{"compound": "MnFeHfSi2(100) surface", "space_group": "#119", "system": "7.4 Å thin film", "method": "DFT-HSE06", "remark": "doubtful", "work function Φ [eV]": 4.6}
{"compound": "Ti3Sn(100) surface", "space_group": "#139", "system": "4.0 Å thin film", "method": "optPBE-vdW", "work function Φ [eV]": 4.0}
{"compound": "SrLaIr2Ge4(010) surface", "space_group": "#38", "system": "8.8 Å thin film", "method": "DFT-PBEsol", "work function Φ [eV]": 3.7}
{"compound": "ZrNbAlC(11-20) surface", "space_group": "#187", "system": "7.9 Å thin film", "method": "DFT (LDA)", "work function Φ [eV]": 3.1}
{"compound": "InGa2N2As", "space_group": "Imm2", "system": "(010) surface, 5.4 Å film", "method": "DFT-HSE06", "remark": "doubtful", "work function Φ [eV]": 3.9}
{"compound": "rock-salt PuBi(110) surface", "system": "13.4 Å thin film", "method": "PBEsol+SOC", "remark": "not the ground state", "work function Φ [eV]": 3.7}
{"compound": "PtCoGe", "system": "film with its surfaces parallel to the (010) planes, ~9 Å thick, indexed on the ordered crystal's axes", "method": "HISS", "work function Φ [eV]": 4.9}
{"compound": "ordered Sn0.5Si1.5GeC(11-20) surface", "space_group": "#156", "system": "5.4 Å thin film", "method": "DFT-r2SCAN", "work function Φ [eV]": 4.8}